DFT results

Calculations on Cu(Me-amd) adsorbed on Al-terminated θ-CuAl2(001) precovered with 15.7 Al per nm² (1.46 nm² cell, Me-amd: N,N'-dimethylacetamidinate) with rev-vdW-DF2 (remark: the surface itself rearranges; an adsorbed state may be short-lived) yield a minimum adsorbate–surface Cu–Al distance of 2.46 Å, a minimum adsorbate–surface N–Al distance of 1.90 Å, an intra-adsorbate Cu–N bond length of 2.00 Å, a d<sub>max</sub>(C-N) within the adsorbate of 1.46 Å and a r(C–C) within the adsorbate of 1.51 Å.